Calculated properties

CuAu-I-type Ga2SbAs, C(Sb) center, defect formation energy minimized over growth conditions by r2SCAN+rVV10 with HSE06 band edges => defect formation energy of the 0 charge state for E_F at the valence band edge 1.90 eV, defect formation energy of the -1 charge state for E_F at the valence band edge 1.92 eV